| crystal | symmetry | system | functional | remark | result |
|---|---|---|---|---|---|
| InAs | F-43m | under a constant hydrostatic tension of 2 GPa, in tension along [100], other stresses relaxed, stress and strain counted from the hydrostatic state | DFT-r2SCAN | - | transverse strain along [010] at 1% tensile strain -0.3 %; transverse strain along [010] at 2.5% tensile strain -0.8 %; transverse strain along [010] at 5% tensile strain -1.5 %; transverse strain along [010] at 7.5% tensile strain -2.2 %; transverse strain along [010] at 10% tensile strain -2.7 %; transverse strain along [010] at 12.5% tensile strain -3.2 % |
| indium nitride | No. 186 | WZ, [0001] tension, other σij = 0 | DFT-r2SCAN | - | transverse strain perpendicular to the loading direction and to [21̄1̄0] at 1% tensile strain -0.3 %; transverse strain perpendicular to the loading direction and to [21̄1̄0] at 2.5% tensile strain -0.7 %; transverse strain perpendicular to the loading direction and to [21̄1̄0] at 5% tensile strain -1.2 %; transverse strain perpendicular to the loading direction and to [21̄1̄0] at 7.5% tensile strain -1.7 %; transverse strain perpendicular to the loading direction and to [21̄1̄0] at 10% tensile strain -2.1 %; transverse strain perpendicular to the loading direction and to [21̄1̄0] at 12.5% tensile strain -2.3 % |
| silicon carbide | No. 216 | constant hydrostatic P = 4 GPa, tension ∥ [100], other σij relaxed, σ and ε referenced to the state under P alone | DFT-r2SCAN | - | transverse strain along [010] at 1% tensile strain -0.3 %; transverse strain along [010] at 2.5% tensile strain -0.6 %; transverse strain along [010] at 5% tensile strain -1.1 %; transverse strain along [010] at 7.5% tensile strain -1.5 %; transverse strain along [010] at 10% tensile strain -1.9 %; transverse strain along [010] at 12.5% tensile strain -2.2 % |
| barium fluoride | No. 225 | C1 (fluorite) structure, fully relaxed tensile deformation in the [100] direction | DFT-r2SCAN | - | transverse strain perpendicular to the loading direction and to [010] at 1% tensile strain -0.3 %; transverse strain perpendicular to the loading direction and to [010] at 2.5% tensile strain -0.8 %; transverse strain perpendicular to the loading direction and to [010] at 5% tensile strain -1.6 %; transverse strain perpendicular to the loading direction and to [010] at 7.5% tensile strain -2.3 %; transverse strain perpendicular to the loading direction and to [010] at 10% tensile strain -3.0 %; transverse strain perpendicular to the loading direction and to [010] at 12.5% tensile strain -3.6 % |
| Ag | Fm-3m | in tension along [111], other stresses relaxed | DFT-r2SCAN | past the first instability in r2SCAN | transverse strain along [11̄0] at 10% tensile strain -2.1 %; transverse strain along [11̄0] at 12.5% tensile strain -2.5 %; transverse strain along [11̄0] at 15% tensile strain -2.8 %; transverse strain along [11̄0] at 17.5% tensile strain -3.0 %; transverse strain along [11̄0] at 20% tensile strain -3.2 %; transverse strain along [11̄0] at 21.3% tensile strain -3.3 % |
| barium zirconate | No. 221 | cubic perovskite, [100] uniaxial-stress tensile loading, transverse and shear stresses relaxed | DFT-r2SCAN | - | transverse strain perpendicular to the loading direction and to [010] at 1% tensile strain -0.2 %; transverse strain perpendicular to the loading direction and to [010] at 2.5% tensile strain -0.5 % |
| PtAl2 | Fm-3m | fluorite-type structure, in compression along [110], other stresses relaxed | DFT-r2SCAN | - | lateral strain ε_lat parallel to [001] at 0.8% axial shortening 0.4 %; lateral strain ε_lat parallel to [001] at 2% axial shortening 1.0 %; lateral strain ε_lat parallel to [001] at 4% axial shortening 2.3 %; lateral strain ε_lat parallel to [001] at 5% axial shortening 3.0 % |
| gallium phosphide | No. 186 | WZ, [0001] tension, other σij = 0 | DFT-r2SCAN | - | transverse strain along [21̄1̄0] at 1% tensile strain -0.2 %; transverse strain along [21̄1̄0] at 2.5% tensile strain -0.4 %; transverse strain along [21̄1̄0] at 5% tensile strain -0.6 %; transverse strain along [21̄1̄0] at 7.5% tensile strain -0.9 %; transverse strain along [21̄1̄0] at 10% tensile strain -1.0 %; transverse strain along [21̄1̄0] at 12.5% tensile strain -1.1 % |
| zirconium nitride | No. 225 | constant hydrostatic P = 8 GPa, tension ∥ [111], other σij relaxed, σ and ε referenced to the state under P alone | DFT-r2SCAN | past the first instability in r2SCAN | transverse strain perpendicular to the loading direction and to [11̄0] at 22.5% tensile strain -4.4 %; transverse strain perpendicular to the loading direction and to [11̄0] at 25% tensile strain -4.6 %; transverse strain perpendicular to the loading direction and to [11̄0] at 27.5% tensile strain -4.7 %; transverse strain perpendicular to the loading direction and to [11̄0] at 30% tensile strain -4.9 %; transverse strain perpendicular to the loading direction and to [11̄0] at 32.5% tensile strain -5.0 %; transverse strain perpendicular to the loading direction and to [11̄0] at 35% tensile strain -5.0 % |
| Ru | P63/mmc | ordered alloy with Mo on 1 of 16 Ru sites, neutral Ru15Mo cell of symmetry P-6m2, in tension along [0001], other stresses relaxed | DFT-r2SCAN | - | transverse strain perpendicular to the loading direction and to [21̄1̄0] at 11% tensile strain -1.9 %; transverse strain perpendicular to the loading direction and to [21̄1̄0] at 11.4% tensile strain -2.0 %; transverse strain perpendicular to the loading direction and to [21̄1̄0] at 11.8% tensile strain -2.0 %; transverse strain perpendicular to the loading direction and to [21̄1̄0] at 12.5% tensile strain -2.2 % |
| hafnium carbide | No. 225 | tensile loading in the [100] direction, uniaxial stress state | DFT-r2SCAN | - | transverse strain perpendicular to the loading direction and to [010] at 1% tensile strain -0.2 %; transverse strain perpendicular to the loading direction and to [010] at 2.5% tensile strain -0.4 %; transverse strain perpendicular to the loading direction and to [010] at 5% tensile strain -0.8 %; transverse strain perpendicular to the loading direction and to [010] at 7.5% tensile strain -1.1 % |
| aluminum nitride | No. 186 | ordered alloy with Sn substituting for 1 of 8 Al atoms, wz-Al₇SnN₈, charge-neutral, SG Cm, stretched along [0001] under uniaxial stress conditions | DFT-r2SCAN | the cell distorts with no load, and only one orientation of that was followed | transverse strain along [1̄21̄0] at 11.9% tensile strain -1.1 %; transverse strain along [1̄21̄0] at 12.5% tensile strain -1.1 % |
| palladium silicide | No. 189 | Fe₂P prototype, [101̄0] tensile loading, all other stresses zero | DFT-r2SCAN | past the first instability in r2SCAN | transverse strain along [1̄21̄0] at 20% tensile strain 1.1 %; transverse strain along [1̄21̄0] at 22.5% tensile strain 0.8 %; transverse strain along [1̄21̄0] at 25% tensile strain 0.3 %; transverse strain along [1̄21̄0] at 27.5% tensile strain -0.2 %; transverse strain along [1̄21̄0] at 30% tensile strain -0.8 %; transverse strain along [1̄21̄0] at 32.5% tensile strain -1.5 % |
| titanium nitride | No. 225 | ordered alloy with Cr substituting for 1 of 8 Ti atoms, neutral Ti7CrN8 cell of symmetry Fm-3m, in tension along [100], other stresses relaxed | DFT-r2SCAN | the structure may change to another form before the highest stress; the magnetic moment jumps along the path | transverse strain perpendicular to the loading direction and to [010] at 7.5% tensile strain -1.2 %; transverse strain perpendicular to the loading direction and to [010] at 10% tensile strain -1.6 %; transverse strain perpendicular to the loading direction and to [010] at 12.5% tensile strain -1.9 %; transverse strain perpendicular to the loading direction and to [010] at 15% tensile strain -2.2 %; transverse strain perpendicular to the loading direction and to [010] at 17.5% tensile strain -2.5 %; transverse strain perpendicular to the loading direction and to [010] at 20% tensile strain -2.8 % |
| ruthenium dioxide | No. 136 | rutile-type structure, uniaxial tension along [110], other stresses relaxed | DFT-r2SCAN | run without spin, though a magnetic state lies lower at the highest stress; past the peak, where the crystal may have given way; past the first instability in r2SCAN | transverse strain along [001] at 9.7% tensile strain -9.9 % |
| rhodium | No. 225 | tensile loading in the [211] direction, uniaxial stress state | DFT-r2SCAN | run without spin, though a magnetic state lies lower at the highest stress; past the first instability in r2SCAN | transverse strain perpendicular to the loading direction and to [011̄] at 10% tensile strain -2.3 %; transverse strain perpendicular to the loading direction and to [011̄] at 12.5% tensile strain -3.0 %; transverse strain perpendicular to the loading direction and to [011̄] at 15% tensile strain -3.9 %; transverse strain perpendicular to the loading direction and to [011̄] at 17.5% tensile strain -4.8 % |
| germanium telluride | No. 160 | polar rhombohedral, tensile loading along [101̄1̄] with the other five stress components relaxed | DFT-r2SCAN | - | transverse strain along [1̄21̄0] at 1% tensile strain 0.0 %; transverse strain along [1̄21̄0] at 2.5% tensile strain 0.0 %; transverse strain along [1̄21̄0] at 5% tensile strain -0.1 %; transverse strain along [1̄21̄0] at 5.6% tensile strain -0.2 %; transverse strain along [1̄21̄0] at 6.2% tensile strain -0.3 %; transverse strain along [1̄21̄0] at 6.9% tensile strain -0.3 % |
| cobalt aluminide | No. 221 | tensile loading in the [221] direction, uniaxial stress state | DFT-r2SCAN | run without spin, though a magnetic state lies lower at the highest stress | transverse strain perpendicular to the loading direction and to [11̄0] at 15% tensile strain -3.3 % |
| ZrC | Fm-3m | in tension along [110], other stresses relaxed | DFT-r2SCAN | past the first instability in r2SCAN | transverse strain perpendicular to the loading direction and to [001] at 15% tensile strain -2.0 %; transverse strain perpendicular to the loading direction and to [001] at 17.5% tensile strain -2.1 %; transverse strain perpendicular to the loading direction and to [001] at 20% tensile strain -2.3 %; transverse strain perpendicular to the loading direction and to [001] at 22.5% tensile strain -2.4 %; transverse strain perpendicular to the loading direction and to [001] at 25% tensile strain -2.5 %; transverse strain perpendicular to the loading direction and to [001] at 27.5% tensile strain -2.7 % |
| magnesium fluoride | No. 136 | rutile-type structure, uniaxial tension along [001], other stresses relaxed | DFT-r2SCAN | past the first instability in r2SCAN | transverse strain perpendicular to the loading direction and to [100] at 35% tensile strain -6.1 %; transverse strain perpendicular to the loading direction and to [100] at 37.5% tensile strain -6.3 %; transverse strain perpendicular to the loading direction and to [100] at 40% tensile strain -6.5 % |
| indium phosphide | No. 216 | ordered alloy with B substituting for 1 of 8 In atoms, charge-neutral In₇BP₈ cell with F4̄3m symmetry, under [111] uniaxial tensile stress, remaining stresses zero | DFT-r2SCAN | - | transverse strain perpendicular to the loading direction and to [11̄0] at 1% tensile strain -0.2 %; transverse strain perpendicular to the loading direction and to [11̄0] at 2.5% tensile strain -0.5 %; transverse strain perpendicular to the loading direction and to [11̄0] at 3.8% tensile strain -0.8 %; transverse strain perpendicular to the loading direction and to [11̄0] at 4.4% tensile strain -0.9 %; transverse strain perpendicular to the loading direction and to [11̄0] at 5% tensile strain -1.0 % |
| V2AlC | P63/mmc | MAX-phase structure, in tension along [0001], other stresses relaxed | DFT-r2SCAN | - | transverse strain perpendicular to the loading direction and to [21̄1̄0] at 15% tensile strain -1.9 %; transverse strain perpendicular to the loading direction and to [21̄1̄0] at 17.5% tensile strain -2.0 %; transverse strain perpendicular to the loading direction and to [21̄1̄0] at 20% tensile strain -2.1 %; transverse strain perpendicular to the loading direction and to [21̄1̄0] at 22.5% tensile strain -2.1 %; transverse strain perpendicular to the loading direction and to [21̄1̄0] at 25% tensile strain -2.1 % |
| niobium nitride | No. 225 | constant hydrostatic P = 8 GPa, tension ∥ [111], other σij relaxed, σ and ε referenced to the state under P alone | DFT-r2SCAN | in r2SCAN the structure is unstable, or nearly so, even before it's strained | transverse strain along [11̄0] at 25% tensile strain -7.5 %; transverse strain along [11̄0] at 27.5% tensile strain -7.8 %; transverse strain along [11̄0] at 30% tensile strain -8.2 %; transverse strain along [11̄0] at 32.5% tensile strain -8.5 %; transverse strain along [11̄0] at 35% tensile strain -8.7 %; transverse strain along [11̄0] at 37.5% tensile strain -8.8 % |
| NiGe | Pnma | MnP-type structure, axes b < a < c, in tension along [001], other stresses relaxed | DFT-r2SCAN | - | transverse strain perpendicular to the loading direction and to [100] at 8.1% tensile strain -2.3 %; transverse strain perpendicular to the loading direction and to [100] at 8.5% tensile strain -2.3 %; transverse strain perpendicular to the loading direction and to [100] at 8.8% tensile strain -2.3 %; transverse strain perpendicular to the loading direction and to [100] at 9.1% tensile strain -1.9 %; transverse strain perpendicular to the loading direction and to [100] at 9.4% tensile strain 3.2 %; transverse strain perpendicular to the loading direction and to [100] at 10% tensile strain 2.8 % |
| molybdenum disilicide | No. 180 | C40, tension ∥ [101̄0], all other σij = 0 | DFT-r2SCAN | treated as a metal, though r2SCAN gives it a small gap | transverse strain along [1̄21̄0] at 13.9% tensile strain -1.6 %; transverse strain along [1̄21̄0] at 15% tensile strain -1.7 %; transverse strain along [1̄21̄0] at 16.2% tensile strain -1.8 %; transverse strain along [1̄21̄0] at 17.5% tensile strain -1.8 % |
| MoP | P-6m2 | WC-type structure, in tension along [0001], other stresses relaxed | DFT-r2SCAN | - | transverse strain perpendicular to the loading direction and to [21̄1̄0] at 1% tensile strain -0.3 %; transverse strain perpendicular to the loading direction and to [21̄1̄0] at 2.5% tensile strain -0.7 %; transverse strain perpendicular to the loading direction and to [21̄1̄0] at 5% tensile strain -1.4 %; transverse strain perpendicular to the loading direction and to [21̄1̄0] at 7.5% tensile strain -2.1 %; transverse strain perpendicular to the loading direction and to [21̄1̄0] at 10% tensile strain -3.0 %; transverse strain perpendicular to the loading direction and to [21̄1̄0] at 12.5% tensile strain -4.0 % |
| hafnium disulfide | No. 164 | 1T polytype, uniaxial tension along [0001], all other stress components relaxed | r2SCAN+rVV10 | - | transverse strain along [21̄1̄0] at 1% tensile strain 0.0 %; transverse strain along [21̄1̄0] at 2.5% tensile strain -0.1 %; transverse strain along [21̄1̄0] at 5% tensile strain -0.1 %; transverse strain along [21̄1̄0] at 7.5% tensile strain -0.1 %; transverse strain along [21̄1̄0] at 8.8% tensile strain -0.2 %; transverse strain along [21̄1̄0] at 10% tensile strain -0.2 % |
| scandium nitride | No. 225 | tensile loading in the [100] direction, uniaxial stress state | DFT-r2SCAN | past the first instability in r2SCAN | transverse strain along [010] at 5% tensile strain -0.9 %; transverse strain along [010] at 7.5% tensile strain -1.3 %; transverse strain along [010] at 10% tensile strain -1.7 %; transverse strain along [010] at 12.5% tensile strain -2.0 %; transverse strain along [010] at 15% tensile strain -2.3 %; transverse strain along [010] at 17.5% tensile strain -2.5 % |
| tungsten carbide | No. 187 | WC prototype, [0001] tensile loading, all other stresses zero | DFT-r2SCAN | past the first instability in r2SCAN | transverse strain perpendicular to the loading direction and to [21̄1̄0] at 30% tensile strain -4.3 %; transverse strain perpendicular to the loading direction and to [21̄1̄0] at 32.5% tensile strain -4.7 %; transverse strain perpendicular to the loading direction and to [21̄1̄0] at 35% tensile strain -5.1 % |
| W | Im-3m | ordered alloy with Sc on 1 of 16 W sites, neutral W15Sc cell of symmetry Pm-3m, in tension along [100], other stresses relaxed | DFT-r2SCAN | - | transverse strain along [010] at 15% tensile strain -4.2 %; transverse strain along [010] at 17.5% tensile strain -5.0 %; transverse strain along [010] at 20% tensile strain -5.9 % |
| Ge | Fd-3m | ordered alloy with Zn on 1 of 16 Ge sites, neutral Ge15Zn cell of symmetry F-43m, in tension along [111], other stresses relaxed | DFT-r2SCAN | - | transverse strain perpendicular to the loading direction and to [11̄0] at 1% tensile strain -0.2 %; transverse strain perpendicular to the loading direction and to [11̄0] at 2.5% tensile strain -0.6 %; transverse strain perpendicular to the loading direction and to [11̄0] at 5% tensile strain -1.1 %; transverse strain perpendicular to the loading direction and to [11̄0] at 7.5% tensile strain -1.5 %; transverse strain perpendicular to the loading direction and to [11̄0] at 10% tensile strain -1.8 %; transverse strain perpendicular to the loading direction and to [11̄0] at 12.5% tensile strain -2.1 % |
| cadmium telluride | No. 216 | tensile loading in the [210] direction, uniaxial stress state | DFT-r2SCAN | - | transverse strain along [001] at 1% tensile strain -0.5 %; transverse strain along [001] at 2.5% tensile strain -1.4 %; transverse strain along [001] at 5% tensile strain -2.9 %; transverse strain along [001] at 7.5% tensile strain -4.4 %; transverse strain along [001] at 10% tensile strain -6.1 %; transverse strain along [001] at 12.5% tensile strain -8.1 % |